Calculated properties

Crystal, Symmetry, System, Functional, Remark, Result
MgYAu2Zn2, No. 164, -, DFT-HSE06, -, elastic tensor component C33 100.8 GPa; elastic tensor component C44 23.63 GPa; Poisson's ratio from the Hill-averaged bulk and shear moduli 0.342; polycrystalline longitudinal sound velocity 3.672 km s⁻¹; aggregate shear-wave velocity V_S 1.798 km s⁻¹; Debye temperature derived from elastic moduli 224.4 K
GaAl4P5, R3m, on the lattice of GaAl4As5, DFT-r2SCAN, -, average nearest-neighbour interatomic distance 2.457 angstrom; average P-site bond length (4 nearest neighbors) 2.458 angstrom
LiZrRhSn, F-43m, -0.75% biaxial strain in the (001) plane, GW (G0W0 from HSE06), -, "calculated direct gap E_g,dir 2.312 eV"
VAu, No. 123, -, DFT-PBEsol, -, cell volume per atom 14.9 Å3/atom
MgZn5Te6, No. 156, -, PET-OMat-S (machine-learned potential), -, "lowest q = 0 optical phonon frequency ν_opt (minus sign if imaginary) 22.54 cm⁻¹; direction-averaged lattice contribution to the thermal conductivity at 300 K 9.036 W m⁻¹ K⁻¹; κ_L (⊥ c, 300 K) 9.215 W m⁻¹ K⁻¹; κ_L,c(300 K) 8.678 W m⁻¹ K⁻¹; orientation-averaged phonon thermal conductivity at 300 K for isotopically pure material 9.286 W m⁻¹ K⁻¹"
K4PdPtS4, No. 8, -, PET-OMat-S (machine-learned potential), -, ΔE_f -0.93 eV/atom
Ti4InSiC2, P-6m2, -, DFT-PBEsol, -, elastic tensor component C33 296.4 GPa; elastic tensor component C44 117.6 GPa; Poisson's ratio from the Hill-averaged bulk and shear moduli 0.204; polycrystalline longitudinal sound velocity 7.522 km s⁻¹; aggregate shear-wave velocity V_S 4.589 km s⁻¹; Debye temperature derived from elastic moduli 631.8 K
InGa3Sb2As2, No. 156, -, revTPSS, -, mean density of states in a window of roughly ±0.2 eV centred on E_F 0.032 states/eV per atom
Hf2NbN2, No. 166, -, DFT-HSE06, -, mean density of states in a window of roughly ±0.2 eV centred on E_F 0.307 states/eV per atom
Cu2CdSnSe3Te, No. 8, -1% (010) biaxial strain, DFT-PBEsol, without LO-TO splitting, highest Γ-point phonon frequency 220 cm⁻¹
nickel monoboride, No. 62, -, DFT (LDA), -, mean density of states in a window of roughly ±0.2 eV centred on E_F 0.390 states/eV per atom; energy relative to the Cmcm phase 4.74 meV per atom
Ti2ZrS4Se2, P3m1, on the lattice of Hf2ZrS4Se2, HSE06+D3(BJ), -, calculated energy band gap 0.84 eV
Ir2Pt, No. 139, -, DFT-r2SCAN, -, a-axis length 2.734 angstrom; unit-cell parameter c 11.71 angstrom; calculated density 21.98 g/cc; average nearest-neighbour interatomic distance 2.681 angstrom
In2CS, No. 115, -, PET-OMAD-S+D3(BJ) (machine-learned potential), -, bulk modulus K 86 GPa
Mg2Hg3S5, R-3m, -, DFT-PBEsol, -, ΔE_f -0.61 eV/atom
HRhSe2, Pmn21, -, HSE12, -, calculated energy band gap 1.02 eV